Calculated properties

Task: estimate the r2SCAN+rVV10//rev-vdW-DF2 result for CH3Br on Si-terminated Mo3Si(110) (remark: the same calculation in rev-vdW-DF2 missed its lab check).
Answer: adsorption energy (negative if bound) -0.64 eV and formation energy (against CH4(g), HBr(g) and H2(g)) 0.20 eV

Task: estimate the HSE06-D3//r2SCAN+rVV10 result for CF3COOH on amorphous SiO2 with 4.1 OH/nm² (adsorbed as the whole molecule, 0.69 per square nanometre) (remark: the same calculation in r2SCAN+rVV10 missed its lab check; one small patch, and a learned potential made the glass; the surface is metastable, as it has a lower form).
Answer: adsorption energy (negative if bound) -0.97 eV

Task: estimate the CCSD(T)-corrected RPA+rSE//r2SCAN+rVV10 result for Mo(CO)6 adsorbed on H-terminated Si(100)-(2×1) with one H per dimer atom (adsorbed as the whole molecule, 0.85 per square nanometre) (remark: not checked against measurements).
Answer: adsorption energy (negative if bound) -0.44 eV

Q: What does RPBE-D3//r2SCAN+rVV10 give for pyridine adsorbed on fluorinated rutile SnO2(110), with 4.7 terminal F and 4.7 bridging F per nm² (adsorbed as the whole molecule, 0.78 per square nanometre) (remark: not checked against measurements; depends on the slab's thickness)?
A: The adsorption energy (negative if bound) is -0.86 eV.